Simulation summary

formula, space group, case, functional, result, experiment
MgYNi2P2, P-3m1, -, r2SCAN, "density of states within about 0.2 eV of the Fermi level 0.368 states/eV per atom; Drude plasma energy (mean over directions) 4.135 eV; Drude plasma energy (in the basal plane) 4.923 eV; resistivity times mean free path, ρλ (mean over directions) 17.97 10⁻¹⁶ Ω m²; resistivity times mean free path, ρλ (in the basal plane) 13.13 10⁻¹⁶ Ω m²", -
tetragonal Ni4FeGe3, "P4/mmm, tetragonal", -, PBEsol, density of states within about 0.2 eV of the Fermi level 0.666 states/eV per atom; spin polarisation near the Fermi level -27.47 %; largest spin moment on one atom 2.697 μB, -
GaAl3PSb3, R3m, -, r2SCAN, density of states within about 0.2 eV of the Fermi level 0.029 states/eV per atom, -
trigonal nickel monoaluminide (NiAl), "P3m1, trigonal", -, WC, density of states within about 0.2 eV of the Fermi level 0.580 states/eV per atom, -
orthorhombic MoZr2HfN4, "Pmmm, orthorhombic", -, PBEsol, density of states within about 0.2 eV of the Fermi level 0.384 states/eV per atom, -
rhombohedral WV3Ta2, "R-3m, rhombohedral", -, r2SCAN, "density of states within about 0.2 eV of the Fermi level 0.500 states/eV per atom; Drude plasma energy (mean over directions) 3.334 eV; Drude plasma energy (in the basal plane) 3.068 eV; Drude plasma energy (along c) 3.811 eV; resistivity times mean free path, ρλ (mean over directions) 23.30 10⁻¹⁶ Ω m²; resistivity times mean free path, ρλ (in the basal plane) 25.46 10⁻¹⁶ Ω m²", -
rhombohedral InTiSeS, "R3m, rhombohedral", -, HSE06, density of states within about 0.2 eV of the Fermi level 0.447 states/eV per atom; mean Fermi velocity 4.891 10⁵ m/s, -
orthorhombic Al5Ti3, "Pmm2, orthorhombic", on the lattice of Cu3Al5, r2SCAN, density of states within about 0.2 eV of the Fermi level 0.797 states/eV per atom, -
cubic PdPtSi, "F-43m, cubic", -, r2SCAN, "density of states within about 0.2 eV of the Fermi level 0.445 states/eV per atom; mean Fermi velocity 6.709 10⁵ m/s; Drude plasma energy (mean over directions) 6.804 eV; resistivity times mean free path, ρλ (mean over directions) 9.536 10⁻¹⁶ Ω m²", -
cubic Cu2LaMg, "Fm-3m, cubic", +1.2% biaxial strain in the (111) plane, PBEsol, "density of states within about 0.2 eV of the Fermi level 0.766 states/eV per atom; mean Fermi velocity 4.091 10⁵ m/s; mean in-plane stress, positive in tension 0.573 GPa", -
hexagonal vanadium monoselenide (VSe), "P-6m2, hexagonal", -, PBEsol+SOC, density of states within about 0.2 eV of the Fermi level 0.862 states/eV per atom; mean Fermi velocity 3.083 10⁵ m/s, -
cubic ZnPtCoZr, "F-43m, cubic", -, r2SCAN, density of states within about 0.2 eV of the Fermi level 0.324 states/eV per atom; mean Fermi velocity 5.097 10⁵ m/s; spin polarisation near the Fermi level 71.35 %; largest spin moment on one atom 1.455 μB, -
cubic InCuAgSc, "F-43m, cubic", -1% biaxial strain in the (001) plane, HISS, "density of states within about 0.2 eV of the Fermi level 0.280 states/eV per atom; mean Fermi velocity 7.600 10⁵ m/s; energy relative to the unstrained cell 0.813 meV/atom; mean in-plane stress, positive in tension -0.748 GPa", -
tetragonal Ni2PtGe3, "P4/mmm, tetragonal", -, HSEsol, density of states within about 0.2 eV of the Fermi level 0.283 states/eV per atom; shear modulus (Hill average) 10.81 GPa; Young's modulus (Hill average) 31.74 GPa; elastic constant C11 192.0 GPa; elastic constant C12 141.4 GPa; elastic constant C13 156.3 GPa, -
orthorhombic SnAl3Ta2, "Fmmm, orthorhombic", -, OFR2, density of states within about 0.2 eV of the Fermi level 0.314 states/eV per atom, -
ScZrCdZn, P4mm, -, optB86b-vdW, density of states within about 0.2 eV of the Fermi level 0.895 states/eV per atom; mean Fermi velocity 2.065 10⁵ m/s, -
tetragonal Pt5Fe4, "I4/mmm, tetragonal", -, v2-sregTM, density of states within about 0.2 eV of the Fermi level 1.029 states/eV per atom; spin polarisation near the Fermi level -58.25 %; largest spin moment on one atom 3.052 μB, -
cubic triiron silicide (Fe3Si), "Fm-3m, cubic", -2.4% uniaxial strain along [110], PBEsol, "density of states within about 0.2 eV of the Fermi level 0.945 states/eV per atom; mean Fermi velocity 1.967 10⁵ m/s; spin polarisation near the Fermi level 20.13 %; largest spin moment on one atom 2.462 μB; energy relative to the unstrained cell 6.024 meV/atom; uniaxial stress, positive in tension -7.319 GPa", "unstrained Fe3Si (DO3, Fm-3m): ordered moment 2.3 μB (for Fe, B site, neutron diffraction)"
Sc3Ag2Al, P-3m1, -, GAM, density of states within about 0.2 eV of the Fermi level 1.008 states/eV per atom, -
rhombohedral GaZr2N, "R-3m, rhombohedral", -, r2SCAN+rVV10, density of states within about 0.2 eV of the Fermi level 0.369 states/eV per atom; mean Fermi velocity 4.884 10⁵ m/s, -
tetragonal HfTiSb, "I4/mmm, tetragonal", on the lattice of TiTaSb, vdW-DF3-opt2, density of states within about 0.2 eV of the Fermi level 0.997 states/eV per atom, -
trigonal AlZnAu2Li, "P3m1, trigonal", on the lattice of MgAu2ZnAl, PBEsol, "density of states within about 0.2 eV of the Fermi level 0.351 states/eV per atom; Drude plasma energy (mean over directions) 6.959 eV; Drude plasma energy (in the basal plane) 6.469 eV; Drude plasma energy (along c) 7.846 eV; resistivity times mean free path, ρλ (mean over directions) 10.12 10⁻¹⁶ Ω m²; resistivity times mean free path, ρλ (in the basal plane) 11.80 10⁻¹⁶ Ω m²", -
TaMoNiPt, Pmmm, -, MN12-SX, density of states within about 0.2 eV of the Fermi level 0.396 states/eV per atom; mean Fermi velocity 7.003 10⁵ m/s, -
tetragonal MnCu4Se4, "I-42m, tetragonal", at 4 GPa, r2SCAN, density of states within about 0.2 eV of the Fermi level 0.429 states/eV per atom; spin polarisation near the Fermi level 47.50 %; largest spin moment on one atom 3.804 μB, -